Computed values

Compound; Space group; System; Method; Seebeck coefficient at 900 K (doping 1e+18 per cm³) [μV/K]; Seebeck coefficient at 900 K (doping 1e+19 per cm³) [μV/K]; Seebeck coefficient at 900 K (doping 1e+20 per cm³) [μV/K]; Seebeck coefficient at 900 K (doping 1e+21 per cm³) [μV/K]
Er2O2S; P-3m1, no. 164; conduction-band electrons; r2SCAN+SOC; -658; -460; -268; -113
Zn4BeS5; I-4m2; holes; r2SCAN+SOC; 705; 507; 313; 147